Ca2Y2CAs2 [P-6m2], neutral Ca-on-Y antisite (3-fold site), 28-atom cell, from the pure elements
functional: PET-MAD-S 1.6 (machine-learned potential)
energy of formation: 1.28 eV

Ta2NbSi6 [C222, no. 21], point defect V_Ta^{×}, 36-atom cell, from the pure elements
functional: WC
remark: doubtful: it includes the strain energy of another functional's geometry
energy of formation: 3.63 eV

α-rhombohedral B, point defect V_B^{×} (6-fold site), 48-atom cell, from the pure elements
functional: r2SCAN meta-GGA
energy of formation: 4.58 eV

ordered In0.25Al0.75As [R3m, no. 160], point defect V_In^{×}, 32-atom cell, from the pure elements
functional: DFT-LDA
remark: doubtful: it includes the strain energy of another functional's geometry
energy of formation: 3.52 eV

zinc-blende GaP [F-43m, no. 216], point defect V_Ga^{×}, 32-atom cell, Ga-rich
functional: MACE-MPA-0 (machine-learned potential)
energy of formation: 2.51 eV

ZrO2 [Pnma], neutral Zr vacancy, 24-atom cell, O-rich
functional: SevenNet-0 (machine-learned potential)
energy of formation: 7.12 eV

Hf3Ge2 [P4/mbm, no. 127], point defect V_Hf^{×} (6-fold site), 30-atom cell, Hf-rich
functional: DFT (PBEsol)
energy of formation: 3.42 eV

MgZnGe2O6 [R3, no. 146], point defect V_O^{×} (4-fold site), 40-atom cell, from the pure elements
functional: DFT (PBEsol)
energy of formation: 4.73 eV

Ga2S2Te [I41md, no. 109], point defect V_S^{×}, 30-atom cell, from the pure elements
functional: DFT (PBE)
remark: doubtful: it includes the strain energy of another functional's geometry
energy of formation: 2.03 eV

cubic Hf3N4, point defect N_i^{×}, 28-atom cell, N-rich
functional: SevenNet-0+D3(BJ) (machine-learned potential)
energy of formation: 2.94 eV

TiNbAlC [P-3m1, no. 164], point defect Ti_i^{×}, 32-atom cell, from the pure elements
functional: PET-MAD-S 1.6 (machine-learned potential)
energy of formation: 2.75 eV

AlB2P3 [P3m1, no. 156], point defect P_B^{×} (site 2 of 2), 24-atom cell, from the pure elements
functional: PET-OMat-S+D3(BJ) (machine-learned potential)
energy of formation: 2.04 eV

Cu3Sn [P63/mmc, no. 194], point defect V_Sn^{×}, 24-atom cell, Cu-rich
functional: DFT-LDA
remark: doubtful: it includes the strain energy of another functional's geometry
energy of formation: 2.16 eV

ordered Sn0.25Si0.75 [R-3m, no. 166], point defect V_Si^{×} (next to 1 Si and 3 Sn), 32-atom cell, Sn-rich
functional: r2SCAN meta-GGA
energy of formation: 1.74 eV

MgGePb2N4 [I-4, no. 82], point defect V_Pb^{×} (site 1 of 2), 32-atom cell, from the pure elements
functional: DFT (PBE)
remark: doubtful: it includes the strain energy of another functional's geometry
energy of formation: 0.82 eV

C15 HfZn2, point defect V_Zn^{×}, 24-atom cell, Hf-rich
functional: PET-MAD-S 1.6 (machine-learned potential)
energy of formation: 1.52 eV

TiTa2NbC4 [R3m, no. 160], point defect Nb_Ta^{×} (site 2 of 2), 32-atom cell, from the pure elements
functional: DFT (PBE)
energy of formation: 0.13 eV

tetragonal Pt2Si, point defect Pt_Si^{×}, 24-atom cell, Pt-rich
functional: DFT (PBEsol)
energy of formation: 1.61 eV

Hf4TaS6Te4 [P-3m1, no. 164], point defect S_i^{×}, 45-atom cell, from the pure elements
functional: PET-MAD-S 1.6 (machine-learned potential)
remark: doubtful: it includes the strain energy of another functional's geometry
energy of formation: 3.11 eV

CsRbOs4O12 [I-4m2, no. 119], point defect V_Os^{×}, 36-atom cell, from the pure elements
functional: r2SCAN meta-GGA
remark: doubtful: it includes the strain energy of another functional's geometry
energy of formation: 3.94 eV

As2Se3, point defect V_As^{×} (6-fold site) in a sheet, 30-atom cell, Se-rich
functional: DFT (PBE)
energy of formation: 2.23 eV

MgCu2-type SrAl2 [Fd-3m, no. 227], point defect V_Sr^{×}, 24-atom cell, Al-rich
functional: BLYP
remark: doubtful: it includes the strain energy of another functional's geometry
energy of formation: 0.08 eV

ordered PbS0.5Se0.5 [R-3m, no. 166], point defect V_Se^{×}, 28-atom cell, from the pure elements
functional: PET-OMAD-S (machine-learned potential)
energy of formation: 2.24 eV

Mg2AgCuSb2 [R3m, no. 160], point defect V_Ag^{×}, 24-atom cell, from the pure elements
functional: DFT (PBE)
energy of formation: 0.09 eV